We ran r2SCAN meta-GGA on Fe₃Ni₄H (space group I4/mmm, no. 139) and found that its shear modulus G is 97 GPa and its elastic modulus is 251 GPa.
We ran r2SCAN+U on cubic perovskite strontium manganite and found that its shear modulus G is 129 GPa and its elastic modulus is 314 GPa.